{"formula": "TiCu5", "sg": "F-43m", "xc": "DFT (LDA)", "formation energy [eV per atom]": 0.0}